Calculated properties

According to DFT-HSE06, W on Ga's site with added H near the interface of amorphous SiO2 on amorphous InGaZnO4 (model 2) (1.8 Å into the amorphous InGaZnO4 from interface 1) (remark: one site in one model; the passivant doesn't stay bonded at the defect; this method missed its lab check) has a 183W isotropic hyperfine interaction at the main spin-bearing atom, charge state +1 of -89.0 MHz.